Crystal & Symmetry & System & Functional & Remark & Result \\
\hline
rock-salt ZnO & #225 & Na on the Zn site (Na_Zn), 1 out of 27 & PBEsol & doubtful & net magnetic moment of the simulation cell (spin only) 0.926 Bohr magnetons \\
ilmenite-type LiNbO₃ & #148 & Co on the Li site (Co_Li), 12.5% Co-doped & r²SCAN+rVV10 & - & net magnetic moment of the simulation cell (spin only) 2 Bohr magnetons; maximum site-projected spin moment 2.056 Bohr magnetons \\
ordered InP₀.₇₅As₀.₂₅ & #24 & neutral As vacancy (V_As), 32-atom supercell & HSE06 & doubtful & net magnetic moment of the simulation cell (spin only) 0.250 Bohr magnetons; maximum site-projected spin moment 0.043 Bohr magnetons \\
Ge1 Hf2 O8 Ti1 & #3 & neutral Hf vacancy (V_Hf) (site 2 of 2), 36-atom supercell & vdW-DF-C09 & - & net magnetic moment of the simulation cell (spin only) 4 Bohr magnetons; maximum site-projected spin moment 1.100 Bohr magnetons \\
Cs1 H1 Na1 P1 & #156 & Ge on the P site (Ge_P), 11.1% Ge-doped & HSE06 & - & net magnetic moment of the simulation cell (spin only) 1 Bohr magnetons; maximum site-projected spin moment 0.065 Bohr magnetons \\
cubic BP & - & Br on the P site (Br_P), 1 out of 27 & SCAN+rVV10 & doubtful: the moment doesn't fit the electron count, so bands are partly filled on this k-mesh & net magnetic moment of the simulation cell (spin only) 0.666 Bohr magnetons; maximum site-projected spin moment 0.044 Bohr magnetons \\
ordered NaBr₀.₂I₀.₈ & #139 & Te on the I site (Te_I) (site 2 of 2), 1 out of 12 & BLYP & - & net magnetic moment of the simulation cell (spin only) 1.001 Bohr magnetons; maximum site-projected spin moment 0.405 Bohr magnetons \\
P2 S5 & #15 & As on the S site (As_S) (site 2 of 3), 1 out of 40 & LDA & - & net magnetic moment of the simulation cell (spin only) 1 Bohr magnetons; maximum site-projected spin moment 0.489 Bohr magnetons \\